DFT results

HSEsol gives a SnSi5(11-20) slab (space group P3m1, no. 156) (H-capped slab of thickness 4.0 Å) a theoretical smallest direct gap of 2.732 eV.
PBEsol+D3 predicts that the neutral tin vacancy in SnGeSe4 (space group I-4, no. 82) (referenced to the elemental phases, 30 atoms per supercell, biaxial ε∥ = +0.8% in (001)) has a formation energy of 2.56 eV.
HSE06 predicts that Ag substituting for Au in half-Heusler ScAuSn (space group F-43m) (1 in 16) has a theoretical widest gap near the Fermi level of 0.293 eV and a theoretical gap between filled and empty levels of 0.293 eV.
HSE06 gives Sb substituting for Te (site 2 of 2) in Mg2Hg2SeTe3 (space group Pmm2) (8.33% Sb) (remark: doubtful: the step to a band edge, which was taken from another method's bands, may not hold here) a theoretical gap between filled and empty levels of 0.121 eV.
PBEsol predicts that a CoCuAl(110) slab (space group I4mm, no. 107) (4.0 Å slab) has a work function of 4.55 eV.
r2SCAN predicts that NbV2SnO8 (space group Immm, no. 71) has a mean distance from Nb to its 6 nearest neighbours of 1.996 Å.
LDA gives an Al5PAs4(100) slab (space group I-4m2, no. 119) (4.0 Å slab) (remark: doubtful: it includes the strain energy of another functional's geometry) a surface energy of 0.82 J/m².
LDA predicts that a tungsten substitutional on tantalum in Ta2NbGe6 (space group C222, no. 21) (1 out of 8) has a density of states within about 0.4 eV of the Fermi level of 0.353 states/eV per atom.
PBEsol gives the (010) surface of HfSnO4 (space group Cmmm) (13.6 Å film) a surface energy of 1.24 J/m².
r2SCAN+D3(BJ) gives Hf4S4TeSe3 (space group P1) a mean distance from Te to its 3 nearest neighbours of 2.871 Å.
LDA gives BaSrTi2O6 (space group Fm-3m, no. 225) a volume of 11.9 Å³ per atom.
PBEsol predicts that Zr3Si3N8 (space group R3, no. 146) has a static dielectric constant of 20.8.
r2SCAN gives a (111) film of Ru (slab thickness of about 11 Å) a work function of 4.93 eV.
HSE06@PBE gives the (11-20) surface of CdMgTe2 (space group P3m1) (7.0 Å film) a theoretical smallest direct gap of 2.793 eV.
PBEsol predicts that a Ni2GeSi(010) slab (space group P21/m, no. 11) (6.8 Å slab) has a surface energy of 1.91 J/m².
rSCAN predicts that InGaAl4N6 (space group Cm, no. 8) has an electron effective mass of 0.27 electron masses.
PBEsol gives Fe2GaN (space group P21, no. 4) a shortest distance between two atoms of 1.853 Å.
WC gives a TiNbO4(100) slab (space group I-4m2, no. 119) (7.8 Å slab) a density of states within about 0.2 eV of the Fermi level of 0.184 states/eV per atom.
LDA predicts that a TiAu2(110) slab (space group I4/mmm, no. 139) (9.7 Å slab) has a magnetic moment of 0.00 μB per atom.
PBE predicts that PtNiSi2 (space group Pmc21) has a lattice constant a of 3.478 Å, a lattice constant b of 5.855 Å, a lattice constant c of 5.407 Å, a density of 9.350 g/cm³, a mean distance to the nearest neighbour of 2.338 Å and a shortest distance between two atoms of 2.319 Å.
HSE06@PBE gives an Au2O3(010) slab (space group Fdd2, no. 43) (9.6 Å slab) an electron affinity of 6.24 eV.
PBEsol predicts that Cd substituting for Ag in rock-salt AgCl (space group Fm-3m) (1 in 16) (remark: doubtful) has a substitution energy of -0.09 eV.
TPSS predicts that a neutral Sb interstitial in rhombohedral Sb (space group R-3m) (32-atom cell) has a density of states within about 0.4 eV of the Fermi level of 0.469 states/eV per atom.
PBE gives a sheet of ZrTe2 (space group P-3m1, no. 164) (2L) a density of states within about 0.2 eV of the Fermi level of 0.311 states/eV per atom.
WC predicts that a WVN2(10-10) slab (space group P-3m1, no. 164) (7.3 Å slab) has a work function of 4.46 eV.
rev-vdW-DF2 predicts that an arsenic substitutional on tellurium (next to 3 Pt) in PdPtTe2 (space group R3m, no. 160) (doped with 12.5% arsenic) has a density of states within about 0.4 eV of the Fermi level of 0.501 states/eV per atom.
BLYP gives a chromium substitutional on iridium in IrO2 (space group P42/mnm, no. 136) (1 out of 8) a density of states within about 0.4 eV of the Fermi level of 0.448 states/eV per atom, a spin polarisation near the Fermi level of 7.07 % and a largest spin moment on one atom of 2.142 μB.
PBE gives a neutral W vacancy in a sheet of WS2 (36-atom cell, S-rich) (remark: doubtful: it includes the strain energy of another functional's geometry) a formation energy of 4.06 eV.
PBEsol gives InGa2Al3AsP5 (space group Cm) a mean distance from As to its 4 nearest neighbours of 2.429 Å and a mean distance from P to its 4 nearest neighbours of 2.406 Å.
MACE-MPA-0 (machine-learned potential) predicts that Lu4Pt2CoNiSb4 (space group R3m) has a bulk modulus of 108 GPa.
PET-OMAD-S (machine-learned potential) predicts that a TaS(11-20) slab (space group P-6m2, no. 187) (9.8 Å slab) has a surface energy of 1.29 J/m².
PBEsol gives the (11-20) surface of CdSiAs2 (space group R3m) (4.1 Å film) a mean distance to the nearest neighbour of 2.365 Å, a distance between the film's outermost nuclei of 3.152 Å and a shortest distance between two atoms of 2.286 Å.